Calculated properties

## Cu2Al3 (No. 164), Al-rich by 0.2 at.%
r2SCAN + transition-state theory with r2SCAN vibrations results
remark: this method missed its lab check on diffusion in compounds; a lower path may exist
E_a of Cu net-transport diffusivity (not tracer) at 300 °C, ⊥ c: 1.48 eV
log10 of the mass-transport (not tracer) diffusion coefficient of Cu in cm²/s at 100 °C in the basal plane: -21.2
log10 of the mass-transport (not tracer) diffusion coefficient of Cu in cm²/s at 300 °C in the basal plane: -14.5
log10 of the mass-transport (not tracer) diffusion coefficient of Cu in cm²/s at 400 °C in the basal plane: -12.6
D_0,⟂c(Cu), net-transport diffusion coefficient, not tracer: 0.03 cm²/s
activation volume for Cu diffusion perpendicular to the c axis, net transport rather than tracer: 1.00 atomic volumes

## Cu3Al (Pmmn), 0.2 at.% excess Cu, with the a axis shorter than b
PBEsol + transition-state theory with r2SCAN vibrations results
remark: the same calculation in r2SCAN missed its lab check on diffusion in compounds; leaves out a mechanism that could be faster; a lower path may exist
Arrhenius activation energy of the a-axis net-transport diffusion coefficient (not the tracer one) of Cu at 300 °C: 2.02 eV
base-10 logarithm of the net-transport diffusion coefficient of copper along [100], as distinct from its tracer value, in cm²/s at 100 °C: -28.2
base-10 logarithm of the net-transport diffusion coefficient of copper along [100], as distinct from its tracer value, in cm²/s at 300 °C: -18.7
base-10 logarithm of the net-transport diffusion coefficient of copper along [100], as distinct from its tracer value, in cm²/s at 400 °C: -16.0

## CuAl2 (No. 140), Al-rich by 0.2 at.%
PBEsol + transition-state theory with r2SCAN vibrations results
remark: the same calculation in r2SCAN missed its lab check on diffusion in compounds; a lower path may exist
E_a of Cu net-transport diffusivity (not tracer) at 300 °C, ⊥ c: 1.80 eV
log10 of the mass-transport (not tracer) diffusion coefficient of Cu in cm²/s at 100 °C in the basal plane: -26.3
log10 of the mass-transport (not tracer) diffusion coefficient of Cu in cm²/s at 300 °C in the basal plane: -17.8
log10 of the mass-transport (not tracer) diffusion coefficient of Cu in cm²/s at 400 °C in the basal plane: -15.5